DFT-PBEsol predicts that Ge incorporated on the P sublattice (Ge_P) (site 1 of 3) in ordered In0.6Ga0.4P [C2] (1 in 15) has a computed width of the largest electronic gap close to EF of 0.781 eV and a computed E_gap (HOMO-LUMO) of 0.000 eV.
r2SCAN+D3(BJ) gives a neutral Sb-site vacancy (V_Sb) (site 1 of 2) in ScBiSb2Te6 [Cm] (30-atom cell, from the pure elements) an energy of formation of 1.80 eV.
r2SCAN+rVV10 predicts that vanadium incorporated on the Sn sublattice in calcium tin oxide (Ca2SnO4) [Pbam] (1 in 4) has a net magnetic moment of the simulation cell (spin only) of 1 μB and a highest spin moment of any atom of 0.845 μB.
PET-OMat-S (machine-learned potential) predicts that silver zinc tin sulfide (Ag2ZnSnS4) [Pmc21] has a Hill shear modulus of 15.96 GPa, a Young's modulus (Voigt–Reuss–Hill average) of 43.21 GPa, a highest Gamma-point phonon wavenumber of the calculated cell of 333.4 cm^-1, a Poisson's ratio νH in the Hill approximation of 0.354, a longitudinal acoustic velocity (polycrystalline average) of 3.910 km s⁻¹ and a transverse sound velocity vt of the polycrystalline aggregate of 1.858 km s⁻¹.
DFT-PBEsol predicts that a neutral Ti vacancy (site 2 of 3) in ZrTi3Pt4Si4 [Pm] (24-atom cell) has a density of states within about 0.4 eV of the Fermi energy of 0.552 states/eV per atom.
DFT-PBEsol gives Pt5Al [P-62m] (remark: without LO-TO splitting) a highest phonon wavenumber at q = 0 (without LO–TO splitting) of 220 cm^-1.
EAM (force field) predicts that Ti3Co2Cu intermetallic [P-3m1] (remark: without LO-TO splitting) has a highest phonon wavenumber at q = 0 (without LO–TO splitting) of 270 cm^-1.
DFT-HSE06 gives Ba2Cu2SSe2 [P-1] a cell parameter a of 4.203 angstrom, a unit cell dimension b of 6.539 angstrom, a lattice parameter c of 7.293 angstrom, a density of 5.688 g/cm³, an avg. NN distance rNN of 2.601 angstrom and a mean nearest-neighbour (NN) distance of sulfur for a coordination number of 2 of 2.369 angstrom.
HSE12 predicts that a (100)-oriented surface of NbW8 intermetallic [I4/mmm] (19.0 Å film) has a computed bandgap energy of 0.00 eV.
HISS gives a (10-10)-oriented surface of Fe5Sn intermetallic [P-3m1] (10.6 Å film) a net magnetization of 2.46 μ_B/atom.
HSE12s predicts that Pt incorporated on the Ru sublattice (Pt_Ru) (13-fold site) in molybdenum ruthenium silicide (MoRu3Si2) [P4/mmm] (1 in 12) has a density of states within about 0.4 eV of the Fermi energy of 0.240 states/eV per atom.
DFT (LDA) predicts that a (10-11)-oriented surface of titanium nitride (Ti2N) [P-31m] (12.9 Å film) has a workfunction of 3.24 eV.
HISS predicts that Li8IrO6 [R-3] has a highest spin moment of any atom of 0.662 μB.
DFT-PBEsol predicts that Al substituting for Zn (next to 1 Ca, 1 Pd and 12 Zn) in CaPdZn11 [P-1] (1 in 22) has a density of states within about 0.4 eV of the Fermi energy of 0.317 states/eV per atom.
DFT (LDA) gives Hf2CSi(11-20) [P63/mmc] (4.9 Å film) (remark: doubtful: it includes the strain energy of another functional's geometry) a γ_surf of 2.70 J/m2.
DFT-HSE06 gives Te incorporated on the S sublattice (Te_S) (site 5 of 10) in silver zinc indium sulfide (AgZn3InS5) [P1] (1 in 20) a cell parameter a of 6.482 angstrom, a unit cell dimension b of 6.884 angstrom, a lattice parameter c of 10.50 angstrom, an average bond length at the dopant site (4 nearest neighbors) of 2.673 angstrom and a relative change in mean atomic volume of 1.823 %.